Calculated properties

[DFT (PBEsol)] YCo5 (P6/mmm), Fe substituting for Co (6-fold site), 3.33% Fe: cell parameter a = 4.847 Å, unit-cell parameter c = 3.896 Å, average distance from the impurity site to the 6 nearest atoms = 2.406 Å, per-atom volume change ΔV/V0 = 0.293 %